DFT results

Formula	Case	Functional	Remark	Lowest-energy charge state [e]
extra Fe atom in organosilicate glass (SiCOH) with CH<sub>2</sub> as a quarter of its bridges	ε<sub>F</sub> = E<sub>g</sub>/2, referenced to the VBM	HSE06 on r²SCAN geometries	not checked against measurements; the glass is a bond-switching model	0.00